First-principles data

tetragonal Ca-Au-Bi compound Ca8AuBi5 (space group I-4, #82) by r²SCAN+rVV10 -> theoretical electronic band gap 0.70 eV
triclinic (NH4)2PO2NH2S (space group P-1, #2) by HSE06 -> theoretical electronic band gap 5.35 eV